First-principles data

## α-quartz silicon dioxide (P3221), complex formed by a lithium interstitial defect and a carbon atom occupying a silicon lattice site, charge 0, spin 1/2, about C1 symmetry, nucleus: O with 1 C at 1.32 Å and 1 Si at 1.61 Å, 1.32 Å from the atom with the most spin
PBEsol on HSE06 geometries results
isotropic hyperfine interaction with the oxygen-17 nucleus: -50.5 MHz
axial component of the ¹⁷O hyperfine tensor, (A∥ − A_iso)/2: -16.6 MHz
e²qQ/h for ¹⁷O: -9.92 MHz
atomic spin population (Voronoi partitioning): 0.103 electrons

## monoclinic hafnia (P21/c), complex formed by a hydrogen interstitial defect and an indium atom occupying a hafnium lattice site, charge -1, spin 1/2, about C1 symmetry, nucleus: O with 4 Hf at 2.12 to 2.28 Å, 2.14 Å from the atom with the most spin
HSE results
remark: this charge is never the stable one
isotropic hyperfine interaction with the oxygen-17 nucleus: -2.90 MHz
axial component of the ¹⁷O hyperfine tensor, (A∥ − A_iso)/2: -6.97 MHz
atomic spin population (Voronoi partitioning): 0.087 electrons
l = 1 component of the spin population in the atom's PAW sphere: 0.020 electrons